Compound & Symmetry & Method & Remark & Energy of mixing from CdTe and ZnTe in the F-43m structure [meV/atom] \\
\hline
ordered Zn0.25Cd0.75Te & P-43m & GGA-PBEsol & doubtful: it includes the strain energy of another functional's geometry & 6.699 \\